crystal  space group  system  functional  out-of-plane displacement Δz from the bulk site (positive outward) [angstrom]  lateral atomic relaxation from the bulk-truncated position [angstrom]  Bader charge [e]  d_min(Ag-Ag) [angstrom]
Ag-Sn compound Ag3Sn  Pmmn  (0 0 1) face, D0a, b < c < a, 15.6 Å slab, 1×1 relaxation cell, d = 1.75 Å at the cut, Ag and Sn both outermost on each face, value for the Ag atom 0.89 Å below the top atom  r2SCAN  0.06  0.03  -0.10  2.941